Formula & Case & Method & Remark & Result \\
\hline
amorphous Ga-Zn oxide (Ga:Zn = 2:1) & Ga atom (bonded to 4 O; 2.30 Å from the defect) at interstitial H (charge +1; as a hydroxyl; nearest metals Ga at 2.3 Å, Ga at 2.6 Å, Ga at 2.7 Å, Ga at 3.1 Å and Ga at 3.3 Å) & DFT (r2SCAN) & such values missed their lab check; a learned potential made the glass; includes a lasting rearrangement of the glass & quadrupole coupling C_Q of ⁷¹Ga 18.1 MHz; field-gradient asymmetry η 0.80 \\
amorphous Ga$_{2}$O$_{3}$ & Ga atom (bonded to 4 O; 3.59 Å from the defect) at an O vacancy holding two H (charge 0; as two H on metals; the missing O was bonded to 3 Ga; nearest metals Ga at 1.7 Å, Ga at 2.1 Å, Ga at 2.9 Å, Ga at 3.2 Å and Ga at 3.5 Å) & LAK on r²SCAN geometries & such values missed their lab check; a learned potential made the glass & quadrupole coupling C_Q of ⁷¹Ga -12.2 MHz \\